DFT results

B3LYP-D4/C-PCM with no outer waters predicts that the [Ru(C$_{2}$O$_{4}$)(H$_{2}$O)$_{4}$]⁺ cation in water (octahedral, doublet, ligand bound by 2 carboxyl O; ligand, in any protonation state: oxalate) has a shortest Ru–ligand bond distance among the carboxyl O donors of 2.002 Å, a length of the longest ruthenium–carboxyl oxygen bond of 2.013 Å, a minimum Ru–O(H2O) bond distance of 2.041 Å and a largest Ru–O$_{w}$ bond distance of 2.109 Å.